w-ZnO:Cd with Cd at 25% of cation sites, (0001) film, -2% biaxial strain, one Zn36Cd12O48 SQS; r2SCAN+rVV10 (remark: this method missed its lab check); ion-clamped dielectric constant perpendicular to c 5.06; ε∞ (E ∥ c) 5.20
w-ZnO:Ca with Ca at 8.33% of cation sites, (0001) film, +2% biaxial strain, one Zn44Ca4O48 SQS; r2SCAN meta-GGA (remark: the same calculation in r2SCAN+rVV10 missed its lab check); ion-clamped dielectric constant perpendicular to c 4.21; ε∞ (E ∥ c) 4.20
Ca-doped wurtzite AlN with 12.5% cation substitution and compensating N vacancies on 4.17% of N sites, cell and ions relaxed to zero stress, single Al42Ca6N46 SQS cell; r2SCAN+rVV10 (remark: this method missed its lab check); ion-clamped dielectric constant perpendicular to c 4.64; ε∞ (E ∥ c) 4.83
wurtzite Al0.75Sc0.25N alloyed with Zn and Hf at 4.17% and 4.17% of the cation sites, respectively, cell and ions relaxed to zero stress, single Al32Sc12Hf2Zn2N48 SQS cell; HSE06 hybrid DFT (remark: the same calculation in r2SCAN+rVV10 missed its lab check); ion-clamped dielectric constant perpendicular to c 4.76; ε∞ (E ∥ c) 4.98
w-GaN:Gd with Gd at 16.7% of cation sites, cell and ions relaxed to zero stress, single Ga40Gd8N48 SQS cell; DFT (PBEsol) (remark: the same calculation in r2SCAN+rVV10 missed its lab check); ion-clamped dielectric constant perpendicular to c 6.41; ε∞ (E ∥ c) 6.54
wurtzite Al0.67Sc0.33N with 2.08% Be on the cation sublattice and 2.08% O on the anion sublattice, cell and ions relaxed to zero stress, single Al31Sc16BeN47O SQS cell; r2SCAN meta-GGA (remark: the same calculation in r2SCAN+rVV10 missed its lab check); ion-clamped dielectric constant perpendicular to c 4.91; ε∞ (E ∥ c) 5.15
wurtzite GaN alloyed with Zn and W at 6.25% and 2.08% of the cation sites, respectively, cell and ions relaxed to zero stress, single Ga44Zn3WN48 SQS cell; r2SCAN meta-GGA (remark: the same calculation in r2SCAN+rVV10 missed its lab check); ion-clamped dielectric constant perpendicular to c 5.58; ε∞ (E ∥ c) 5.80
w-AlN:La with La at 33.3% of cation sites, (0001) film, +1% biaxial strain, one Al32La16N48 SQS; r2SCAN meta-GGA (remark: the same calculation in r2SCAN+rVV10 missed its lab check); ion-clamped dielectric constant perpendicular to c 5.96; ε∞ (E ∥ c) 5.92
w-AlN:Dy with Dy at 8.33% of cation sites, cell and ions relaxed to zero stress, single Al44Dy4N48 SQS cell; DFT (PBEsol) (remark: the same calculation in r2SCAN+rVV10 missed its lab check); ion-clamped dielectric constant perpendicular to c 4.87; ε∞ (E ∥ c) 5.08
w-Al0.83Sc0.17N:Gd with Gd at 16.7% of cation sites, cell and ions relaxed to zero stress, single Al32Sc8Gd8N48 SQS cell; HSE06 hybrid DFT (remark: the same calculation in r2SCAN+rVV10 missed its lab check); ion-clamped dielectric constant perpendicular to c 4.95; ε∞ (E ∥ c) 5.08
wurtzite Al0.75Sc0.25N with O on 6.25% of the anion sites and compensating vacancies on 2.08% of the cation sites, (0001) film at +3% biaxial strain, one quasi-random Al35Sc12N45O3 cell; r2SCAN+rVV10 (remark: this method missed its lab check); ion-clamped dielectric constant perpendicular to c 4.73; ε∞ (E ∥ c) 4.91
wurtzite GaN with Y on 25% of the cation sites, stress-free, one quasi-random Ga36Y12N48 cell; r2SCAN+rVV10 (remark: this method missed its lab check); ion-clamped dielectric constant perpendicular to c 5.90; ε∞ (E ∥ c) 5.95
w-Al0.75Sc0.25N:Y with Y at 8.33% of cation sites, (0001) film, +1% biaxial strain, one Al32Sc12Y4N48 SQS; DFT-LDA (remark: the same calculation in r2SCAN+rVV10 missed its lab check); ion-clamped dielectric constant perpendicular to c 5.46; ε∞ (E ∥ c) 5.72
wurtzite AlN with Ca on 4.17% of the cation sites and Ti on 4.17% of the cation sites, stress-free, one quasi-random Al44Ca2Ti2N48 cell; r2SCAN+rVV10 (remark: this method missed its lab check); ion-clamped dielectric constant perpendicular to c 4.43; ε∞ (E ∥ c) 4.65
wurtzite Al0.75Sc0.25N alloyed with Zn and Zr at 8.33% and 8.33% of the cation sites, respectively, cell and ions relaxed to zero stress, single Al28Sc12Zr4Zn4N48 SQS cell; r2SCAN meta-GGA (remark: the same calculation in r2SCAN+rVV10 missed its lab check); ion-clamped dielectric constant perpendicular to c 5.25; ε∞ (E ∥ c) 5.53
wurtzite AlN with Zn on 6.25% of the cation sites and W on 2.08% of the cation sites, stress-free, one quasi-random Al44Zn3WN48 cell; DFT (PBEsol) (remark: the same calculation in r2SCAN+rVV10 missed its lab check); ion-clamped dielectric constant perpendicular to c 4.83; ε∞ (E ∥ c) 5.17